{"formula": "amorphous InGaZnO4 of low density (5.24 g/cm³)", "case": "O atom (bonded to 2 In and 2 Zn; 3.11 Å from the defect) at interstitial H (charge +1; as a hydroxyl; nearest metals In at 2.6 Å, Zn at 2.6 Å, Ga at 2.7 Å, In at 2.8 Å and Zn at 2.8 Å)", "xc": "DFT-r2SCAN", "remark": "not checked against measurements; a learned potential made the glass; without the cell's charged background, about 0.2 eV higher per unit of positive charge; with the core hole its sign may differ", "initial-state contribution to the O 1s binding energy shift from the average over O atoms in the defect-free film [eV]": -0.07, "defect-induced initial-state shift in the O 1s binding energy of the same atom [eV]": 0.03}